## pristine Mo(110), reaction [C6H17N2Si]* + Hf(NMe2)4 → NMe2* + [C6H17N2Si]Hf(NMe2)3* (Hf(NMe2)4 = tetrakis(dimethylamido)hafnium) at a full inhibitor layer of bis(dimethylamino)dimethylsilane (bound by SiMe2(NMe2)2 → SiC6H17N2* + ½ H2; 2.0 per nm²), 1.54 nm² supercell, gas pressure 10 Pa
transition-state theory on optB88-vdW//r²SCAN+rVV10 results
remark: not checked against measurements; from a constrained structure, not a true saddle; the final products' energy is unknown; with estimated vibrations
lg(r_net / s⁻¹) per site, competing pathways excluded, T = 150 °C: -33.8
lg(r_net / s⁻¹) per site, competing pathways excluded, T = 250 °C: -28.6
lg(r_net / s⁻¹) per site, competing pathways excluded, T = 350 °C: -24.9

## a-Si3N4 slab terminated by NH2 (4.3 nm⁻²) and NH (4.3 nm⁻²), reaction WF6 → WF5* + F* at a full inhibitor layer of acetylacetone (enol) (bound by Hacac + NH2* → C5H7O2* + NH3; 3.4 per nm²), less one molecule per cell,, 1.16 nm² supercell, gas pressure 10 Pa
transition-state theory on HSE06-D3(BJ)//r²SCAN+rVV10 results
remark: not checked against measurements; a product has no bond to the surface, and might desorb; a surface atom is drawn up, over an unknown barrier; an unconfirmed saddle; its edge-sharing tetrahedra may be unusually reactive; one patch of a glass that a learned potential made; the slab has a lower form; with estimated vibrations
lg(r_net / s⁻¹) per site, competing pathways excluded, T = 250 °C: -12.5
lg(r_net / s⁻¹) per site, competing pathways excluded, T = 400 °C: -9.5
lg(r_net / s⁻¹) per site, competing pathways excluded, T = 550 °C: -7.6

## bare Ru(0001), reaction HfCp(NMe2)3 → C11H22HfN3* + H* (by C-H scission; HfCp(NMe2)3 = (cyclopentadienyl)tris(dimethylamido)hafnium) at a full inhibitor layer of bis(dimethylamino)dimethylsilane (bound by SiMe2(NMe2)2 → SiC6H17N2* + ½ H2; 1.9 per nm²), 1.57 nm² cell, gas at 10 Pa
transition-state theory on r²SCAN+rVV10 results
remark: not checked against measurements; an unconfirmed saddle; assumes that the H is carried off; the inhibitors move aside, over an unknown barrier; with estimated vibrations
lg(r_net / s⁻¹) per site, competing pathways excluded, T = 150 °C: -9.3
lg(r_net / s⁻¹) per site, competing pathways excluded, T = 250 °C: -8.8
lg(r_net / s⁻¹) per site, competing pathways excluded, T = 350 °C: -8.5

## bare W(110), reaction HfCl4 → HfCl3* + Cl* at a full inhibitor layer of benzaldehyde (bound by benzaldehyde → C7H5O* + ½ H2; 2.0 per nm²), 1.48 nm² cell, gas at 10 Pa
transition-state theory on rev-vdW-DF2//r²SCAN+rVV10 results
remark: not checked against measurements; from a constrained structure, not a true saddle; the inhibitors move aside, over an unknown barrier; the product can fall back, so it assumes a further step that takes 1 s; with estimated vibrations
lg(r_net / s⁻¹) per site, competing pathways excluded, T = 150 °C: 0.5
lg(r_net / s⁻¹) per site, competing pathways excluded, T = 250 °C: -2.1
lg(r_net / s⁻¹) per site, competing pathways excluded, T = 350 °C: -4.0

## amorphous SiO2 with 4.1 OH per nm², reaction Mo(CO)6 → Mo(CO)5* + CO at a full inhibitor layer of methanesulfonic acid (bound by MeSO3H + OH* → CH3SO3* + H2O; 3.4 per nm²), less one molecule per cell,, 1.45 nm² cell, gas at 10 Pa
transition-state theory on ωB97M-V//r²SCAN+rVV10 results
remark: not checked against measurements; one patch of a glass that a learned potential made; the slab has a lower form; with estimated vibrations
lg(r_net / s⁻¹) per site, competing pathways excluded, T = 150 °C: -5.4
lg(r_net / s⁻¹) per site, competing pathways excluded, T = 250 °C: -4.2
lg(r_net / s⁻¹) per site, competing pathways excluded, T = 350 °C: -3.5

## non-crystalline Al2O3 with 7.2 surface OH groups per square nanometer, reaction O-[C3H9Si]* + Mo(NMe2)4 → O-Mo(NMe2)3* + [C3H9Si]NMe2 (Mo(NMe2)4 = tetrakis(dimethylamido)molybdenum) at a full inhibitor layer of (dimethylamino)trimethylsilane (bound by SiMe3(NMe2) + H* → SiC3H9* + C2H7N; 2.7 per nm²), 1.11 nm² supercell, gas pressure 10 Pa
transition-state theory on HSE06-D3(BJ)//r²SCAN+rVV10 results
remark: not checked against measurements; one patch of a glass that a learned potential made; the slab has a lower form; with estimated vibrations
lg(r_net / s⁻¹) per site, competing pathways excluded, T = 150 °C: -27.2
lg(r_net / s⁻¹) per site, competing pathways excluded, T = 250 °C: -23.1
lg(r_net / s⁻¹) per site, competing pathways excluded, T = 350 °C: -20.2

## non-crystalline HfO2 with 6.7 surface OH groups per square nanometer, reaction Hf(NMe2)4 → HfC8H24N4(H)* (in which the surface's O-H bond parts, with what it took from the surface in brackets; Hf(NMe2)4 = tetrakis(dimethylamido)hafnium) at a full inhibitor layer of methanesulfonic acid (bound by MeSO3H + OH* → CH3SO3* + H2O; 4.2 per nm²), 1.19 nm² supercell, gas pressure 10 Pa
transition-state theory on r²SCAN+rVV10 results
remark: not checked against measurements; a product has no bond to the surface, and might desorb; one patch of a glass that a learned potential made; other bonds change too; the product can fall back, so it assumes a further step that takes 1 s; with estimated vibrations
lg(r_net / s⁻¹) per site, competing pathways excluded, T = 150 °C: -16.2
lg(r_net / s⁻¹) per site, competing pathways excluded, T = 250 °C: -16.7
lg(r_net / s⁻¹) per site, competing pathways excluded, T = 350 °C: -17.3

## bare TiN(100), reaction InMe3 → InMe2* + Me* (InMe3 = trimethylindium), 1.16 nm² cell, gas at 10 Pa
transition-state theory on optB88-vdW//r²SCAN+rVV10 results
remark: r2SCAN+rVV10 missed its lab check on sticking probabilities; a structure isn't fully relaxed; the product can fall back, so it assumes a further step that takes 1 s
lg(r_net / s⁻¹) per site, competing pathways excluded, T = 150 °C: -2.6
lg(r_net / s⁻¹) per site, competing pathways excluded, T = 250 °C: -4.5
lg(r_net / s⁻¹) per site, competing pathways excluded, T = 350 °C: -6.1
lg(r_net / s⁻¹) per site, competing pathways excluded, T = 450 °C: -7.2

## amorphous TiO2 with 4.1 OH per nm², carrying the product of O-H* + Ru(PhEt)(Et-chd) → O-Ru(PhEt)(Et-chd·H)*, reaction Ru(PhEt)(Et-chd·H)* + H2 → RuH(PhEt)* + Et-chd·H2, 1.46 nm² cell, gas at 10 Pa
transition-state theory on rev-vdW-DF2//r²SCAN+rVV10 results
remark: not checked against measurements; a higher saddle may lie on the way; a lower path may exist; one patch of a glass that a learned potential made; the precursor's own reaction is doubtful; the saddle may be that of another motion; with estimated vibrations
lg(r_net / s⁻¹) per site, competing pathways excluded, T = 150 °C: -12.1
lg(r_net / s⁻¹) per site, competing pathways excluded, T = 250 °C: -9.1
lg(r_net / s⁻¹) per site, competing pathways excluded, T = 350 °C: -7.0
lg(r_net / s⁻¹) per site, competing pathways excluded, T = 450 °C: -5.4